Computed values

According to r²SCAN+rVV10, LaBiOSe2 (R-3m) has a minimum anti-site pair energy of 1.69 eV.
According to r2SCAN, Ba2TaMoO6 (Fm-3m) has a minimum anti-site pair energy of 0.58 eV.